r2SCAN+rVV10 with HSE06 band edges predicts that the CaO₂H₂(0001)/cubic zirconia(111) heterointerface has a barrier height for holes going from CaO₂H₂ to ZrO₂ of -0.540 eV and a barrier height for electrons going from ZrO₂ to CaO₂H₂ of 0.608 eV.